First-principles data

| formula | case | method | remark | two-body interaction energy at 0.3 Å separation [eV] | two-body interaction energy at 0.35 Å separation [eV] | two-body interaction energy at 0.4 Å separation [eV] | two-body interaction energy at 0.45 Å separation [eV] | two-body interaction energy at 0.5 Å separation [eV] | two-body interaction energy at 0.6 Å separation [eV] |
|---|---|---|---|---|---|---|---|---|---|
| an isolated pair of neutral Li and Ti atoms | lowest electronic state found, relative to the separate atoms | scalar-relativistic CCSD(T) | not checked against measurements | 688.9 | 474.7 | 337.3 | 247.2 | 186.8 | 114.1 |